Simulation summary

Formula; Symmetry; System; Functional; Remark; Result; experiment
MgZrO3; Pm-3m; -; GW (G₀W₀@PBE); -; computed band gap 1.5 eV; -
zinc oxide; -; -; r2SCAN; -; computed band gap 1.2 eV; band gap 3.2 eV (bulk)
CdCoF4; Cmmm; on the lattice of MgCoF4; PBEsol+U; -; magnetic moment 0.5 μB/atom; -
Fe3PdN; Pm-3m; -1.2% biaxial strain in the (001) plane; PBE; -; "density 8.447 g/cm³; mean distance to the nearest neighbour 2.072 Å; shortest distance from N to its first shell of neighbours 1.906 Å; longest distance from N to its first shell of neighbours 1.948 Å; strain normal to the (001) plane 0.974 %"; -
Hf₂TiSe₆; -; 2D sheet, uniaxial strain εyy = +2%, y in-plane and ⊥ shortest lattice vector; PET-OMat-S (machine-learned potential); -; "energy relative to the unstrained cell 2.865 meV/atom; uniaxial stress, positive in tension 1.154 N/m"; -
PI3; R-3; -1% uniaxial strain along [1-100]; rev-vdW-DF2; -; volume 37 Å³/atom; -
rhodium dioxide; Fm3̄m; -; MACE-MPA-0 (machine-learned potential); -; volume 10 Å³/atom; -
Cu₂ZnGeTe₄; I4̄2m; (001) plane strained biaxially by +2.4%; r2SCAN; doubtful; density of states within about 0.2 eV of the Fermi level 0.051 states/eV per atom; -